With r²SCAN, we obtain for the (N(O) + V(In)) complex in bixbyite In₂O₃ (6-coordinate In site, mean In–O bond length 2.19 Å, spin-only moments 0 μB (charge +2) and 1 μB (charge +1)) (remark: it has rearranged away from the named sites; one charge is never the lowest (negative U); such energies were too low in their lab check) a vertical defect-to-conduction-band transition energy, initial charge +1 of 1.43 eV.